Calculated properties

## bare α-Al2O3(0001), reaction Al* + Ga(CH3)3(g) → [1 Ga in Al's place]* + Al(CH3)3(g) at a top Al atom (originally bonded to 3 O), 1.37 nm² cell
HSE06-D3(BJ)//r²SCAN+rVV10 results
remark: not checked against measurements
ΔE_conv: 2.26 eV